When Cs4Br3I (Cmmm) is calculated with LC-ωPBE, the calculated E_gap is 9.94 eV.
We ran r²SCAN on orthorhombic Ba2MgCd3Ge4 (C222) (-1% (001) biaxial strain) and found that its calculated E_gap is 0.00 eV.
We ran GGA-PBEsol on Na3As-type sodium phosphide and found that its calculated E_gap is 0.45 eV.
We ran HSE on monoclinic Zr2TiSe6 (C2/m) (remark: doubtful) and found that its calculated E_gap is 0.65 eV.
When BaCaTi2O6 (R3) is calculated with GW (G0W0 from r²SCAN), the calculated E_gap is 5.35 eV.
We ran AM05 on YAgTe2 (P2/m) and found that its calculated E_gap is 0.50 eV.
We ran HSE on hexagonal Mg6SeS5 (P-62m) and found that its calculated E_gap is 4.20 eV.
We ran GW (G0W0 from HSE06) on rhombohedral SrMg2TeO6 (R-3) (at 7.5 gigapascals) and found that its calculated E_gap is 6.77 eV.
We ran SCAN on tetragonal Ba4SSe3 (P4/mmm) (cell parameters taken from Sr4SSe3) and found that its calculated E_gap is 1.99 eV.
We ran HSE on rhombohedral Ba2Li3Ge (R-3m) (cell parameters taken from Ba2Mg3Ge) and found that its calculated E_gap is 0.00 eV.
We ran HSE on tetragonal Zr2Au (I4/mcm) and found that its calculated E_gap is 0.00 eV.
When orthorhombic V3W (Cmcm) is calculated with r²SCAN, the calculated E_gap is 0.00 eV.
We ran LDA on FeCu2Ga4 (I4/mmm) (on the lattice of FeCu2Al4) and found that its calculated E_gap is 0.00 eV.
When rhombohedral Ba2CaV2O8 (R-3m) is calculated with DD-r²SCANH, the calculated E_gap is 6.78 eV.
We ran GGA-PBEsol on cubic chromium monogermanide (CrGe) (P213) (+1% (001) biaxial strain) and found that its calculated E_gap is 0.00 eV.
When monoclinic CoAuBi3 (P21/m) (+1% (001) biaxial strain) is calculated with HISS+SOC, the calculated E_gap is 0.00 eV.